According to PBEsol on HSE06 geometries, a defect pair of substitutional Zn on the Al site and a N monovacancy in aluminum nitride (charge +1, spin 1/2, about Cs symmetry, nucleus: Al with 3 N at 1.82 to 1.83 Å, 3.53 Å from the atom with the most spin) has a quadrupole coupling constant CQ(²⁷Al) of 27.0 MHz and a spin density integrated over the atom's Voronoi cell of 0.110 electrons.